Calculated properties

unsupported (112) nanosheet comprising 8 cationic layers of t-HfO2 (P42/nmc), top and bottom surfaces each with 1 O swapped for as many NH per 36 Å², Miller indices of the 3.6 × 3.6 × 5.2 Å cell by HSE06 on r2SCAN+rVV10 geometries (remark: this method missed its lab check; it may have no barrier to the lower form; sensitive to the arrangement of H; only metastable; the k-mesh can miss a band edge) -> IE from the bulk valence band edge (two-face mean) 7.16 eV
unsupported (210) nanosheet comprising 8 cationic layers of antipolar Pbca-ZrO2, 6 adsorbed H2O per face per 74 Å² surface unit cell, indices based on a 10.1 × 5.3 × 5.1 Å unit cell by r2SCAN+rVV10 (remark: the same calculation in HSE06 missed its lab check; sensitive to the arrangement of H; the k-mesh can miss a band edge) -> IE from the bulk valence band edge (two-face mean) 6.42 eV